First-principles data

KF in Fm-3m / r²SCAN with spin–orbit coupling / spin-orbit splitting energy Δ0 of the valence band: 0.063 eV / valence-band spin-splitting energy: 0.00 meV / linear-in-k valence-band spin-splitting parameter: 0.00 eV Å / spin-splitting energy ΔE (CB): 0.00 meV / spin-splitting strength α in the conduction band: 0.00 eV Å
Ba2PI in R-3m / r²SCAN+rVV10 / energy offset between the first and second valence bands: 0.00 eV
KLi2OsBr8 in P-1 / r²SCAN+rVV10 / Li–Br nearest-neighbor distance: 2.43 Å / Os–Br nearest-neighbor distance: 2.46 Å / K–Br nearest-neighbor distance: 3.23 Å
Mg2Al2Te5 in P-3m1 / r²SCAN+rVV10 shifted to the HSE06 gap / static index of refraction (electronic only): 2.70 / clamped-ion dielectric permittivity ε(∞): 7.30 / real refractive index (589 nm): 2.99 / optical anisotropy Δn in the long-wavelength limit: 0.145 / birefringence value (Δn) at λ = 589 nm: 0.295 / absorption threshold for vertical transitions at α = 1 μm⁻¹: 2.27 eV
cubic SrCu3Pd4O12 in Im-3, No. 204 / r²SCAN+U / Vzz at the Sr nucleus: 0.00 ×10²¹ V/m² / Vzz at the Cu nucleus: -8.02 ×10²¹ V/m² / Cu-site field-gradient asymmetry parameter: 0.16 / absolute value of eQV_zz/h at the copper nucleus: 42.6 MHz / maximum copper nuclear quadrupole resonance (NQR) frequency: 21.4 MHz / Vzz at the O nucleus: -16.1 ×10²¹ V/m²
spinel magnesium gallate in Fd-3m, No. 227 / DFT (r2SCAN) / electron band mass: 0.31 m_e
monoclinic K2NpO4(O2) in C2/m, No. 12 / r²SCAN shifted to the HSE06 gap / theoretical absorption onset energy minus bandgap: 0.32 eV / absorption threshold for vertical transitions at α = 10 μm⁻¹: 4.45 eV / direct absorption coefficient at 589 nm: 0.00 per μm / theoretical maximum power conversion efficiency of a 0.5 μm thick solar cell from direct absorption: 5.4 %
orthorhombic Rh2VGe in Pmmn, No. 59 / DFT (r2SCAN) / ωp: 2.86 eV / √⟨v_F²⟩: 2.62 ×10⁵ m/s / λ × ρ0: 17.2 ×10⁻¹⁶ Ω m² / ωp,min: 2.10 eV / maximum Drude plasma frequency: 3.51 eV / resistivity–mean free path product along the best axis: 12.2 ×10⁻¹⁶ Ω m²